BiCuI$_{4}$ (P4$_{1}$22), H$_\text{i}$ center by the study of a defect (r²SCAN, against HSE06's band edges) -> formation energy of the defect with the Fermi level at mid-gap, under growth conditions that favour it 1.59 eV
I$_{2}$In$_{3}$SnTe$_{3}$ (P3m1), H$_\text{i}$ center by the study of a defect (r²SCAN+rVV10, against HSE06's band edges) -> formation energy of the defect with the Fermi level at mid-gap, under growth conditions that favour it 1.57 eV
Al$_{4}$CRbScSe$_{5}$Te (Cm), B$_\text{C}$ center by the study of a defect (r²SCAN, against HSE06's band edges) -> formation energy of the defect with the Fermi level at mid-gap, under growth conditions that favour it 0.74 eV
Ca$_{3}$Ga$_{3}$Ge$_{2}$O$_{14}$Ta (P321), H$_\text{i}$ center by the study of a defect (r²SCAN, against HSE06's band edges) -> formation energy of the defect with the Fermi level at mid-gap, under growth conditions that favour it 0.03 eV
Cu2Ge3Te2I4 (P-3m1), interstitial H by the study of a defect (r²SCAN+rVV10, against HSE06's band edges) -> formation energy of the defect with the Fermi level at mid-gap, under growth conditions that favour it 1.40 eV
AlCNSi (P3m1), Be$_\text{Al}$ center by the study of a defect (r²SCAN+rVV10, against HSE06's band edges, with one trapped carrier's self-interaction removed) -> formation energy of the defect with the Fermi level at mid-gap, under growth conditions that favour it 0.59 eV
AlAs$_{3}$In$_{2}$ (I-4m2), Ge$_\text{As}$ center by the study of a defect (r²SCAN+rVV10, against HSE06's band edges) -> formation energy of the defect with the Fermi level at mid-gap, under growth conditions that favour it 0.65 eV
ZnBe3Se4 (I-42m), Li on Be's site by the study of a defect (r²SCAN+rVV10, against HSE06's band edges, with one trapped carrier's self-interaction removed) -> formation energy of the defect with the Fermi level at mid-gap, under growth conditions that favour it -0.04 eV
BaCuDySe$_{3}$ (Cmcm), H$_\text{i}$ center by the study of a defect (r²SCAN+rVV10, against HSE06's band edges) -> formation energy of the defect with the Fermi level at mid-gap, under growth conditions that favour it 1.90 eV, H⁺ interstitial formation energy at the valence band edge 1.03 eV
Mg3P2 (Ia-3), Li on Mg's site by the study of a defect (r²SCAN, against HSE06's band edges, with one trapped carrier's self-interaction removed) -> formation energy of the defect with the Fermi level at mid-gap, under growth conditions that favour it 0.78 eV
Al12C5S8 (I-4), P on S's site by the study of a defect (r²SCAN+rVV10, against HSE06's band edges) -> formation energy of the defect with the Fermi level at mid-gap, under growth conditions that favour it 1.52 eV
AgAlCdK$_{3}$Mg$_{3}$S$_{7}$Se$_{5}$Y$_{3}$ (P1), P$_\text{S}$ center by the study of a defect (r²SCAN+rVV10, against HSE06's band edges, with one trapped carrier's self-interaction removed) -> formation energy of the defect with the Fermi level at mid-gap, under growth conditions that favour it 1.62 eV
BeAl2SiO6 (Pnma), interstitial Cl by the study of a defect (r²SCAN+rVV10, against HSE06's band edges) -> formation energy of the defect with the Fermi level at mid-gap, under growth conditions that favour it 10.42 eV, formation energy of interstitial Cl at mid-gap, referenced to elemental Cl 9.22 eV
Ga$_{2}$N$_{4}$SiZn (Pmn2$_{1}$), C$_\text{N}$ center by the study of a defect (r²SCAN, against HSE06's band edges) -> formation energy of the defect with the Fermi level at mid-gap, under growth conditions that favour it 2.07 eV
BaFIPbTe (P4/nmm), H$_\text{i}$ center by the study of a defect (r²SCAN, against HSE06's band edges) -> formation energy of the defect with the Fermi level at mid-gap, under growth conditions that favour it 1.95 eV
AlKNi$_{2}$O$_{6}$ (R-3), Co$_\text{Ni}$ center by the study of a defect (r²SCAN, against HSE06's band edges) -> formation energy of the defect with the Fermi level at mid-gap, under growth conditions that favour it 0.68 eV